crystal & space group & theory & remark & enthalpy of formation [eV atom⁻¹] \\
\hline
AlB2P2As & C2 & LDA & doubtful: it includes the strain energy of another functional's geometry & -0.2 \\
HgZn4S4Se & Imm2 & GGA-PBEsol & - & -0.6 \\